First-principles data

Fe2CoPtNi2 (P4mm), -0.8% biaxial strain in the (110) plane
functional: GGA-PBEsol
remark: without LO-TO splitting
highest zone-center phonon: 290 cm⁻¹

PtLiZn (I4mm), using the PtAuZn cell parameters
functional: HSE
density of states within about 0.2 eV of the Fermi level: 0.225 states/eV per atom
mean Fermi velocity: 9.863 10⁵ m/s

ordered Sr2Si0.5Ge0.5O4 (F222), applied [100]–[001] shear of +1.5%
functional: r²SCAN
lowest optical phonon at the zone centre (negative if imaginary): 68.83 cm⁻¹

TaGe2 (Fddd)
functional: PET-OMat-S (machine-learned potential)
formation energy: -0.23 eV per atom